formula & symmetry & case & functional & remark & ¹⁹⁷Au Fermi contact term a_iso [MHz] & dipolar part T of the ¹⁹⁷Au hyperfine coupling (A∥ = a_iso + 2T) [MHz] \\
\hline
beta-Si3N4 & P63/m & interstitial Au, charge -2, spin 1/2, about Cs symmetry, nucleus: Au with 4 Si at 2.54 to 2.68 Å and 7 N at 2.65 to 2.88 Å, part of the defect, 2.68 Å from the atom with the most spin & PBEsol on HSE06 geometries & transition-metal guests' couplings missed their lab check; this charge is never the stable one & 238 & 3.14 \\
diamond cubic Si & Fd-3m & Au on Si's site next to interstitial C, charge 0, spin 3/2, about Cs symmetry, nucleus: Au with 5 Si at 2.48 to 2.64 Å, part of the defect, 3.57 Å from the atom with the most spin & HSE06 & transition-metal guests' couplings missed their lab check; a state with opposed spins is lower; the ground state is unsure; the orbital term is left out, and may be large & -13.9 & -5.85 \\
monoclinic HfO2 & P21/c & Au on Hf's site, charge 0, spin 1/2, about C1 symmetry, nucleus: Au with 4 O at 1.94 to 2.01 Å, part of the defect, 3.01 Å from the atom with the most spin & DD-PBE0 on HSE06 geometries & transition-metal guests' couplings missed their lab check; this charge is never the stable one & 1.69 & 0.50 \\